Crystal, Symmetry, Functional, Lightness in the CIE L*a*b* color space, a* (CIELAB colour), b* value, "CIE 1976 a,b chroma"
La₂MgBi, P4/mmm, r2SCAN+rVV10, 79, -4, 6, 7
Sc₃NiAg, Fmmm, r²SCAN, 73, 7, 2, 7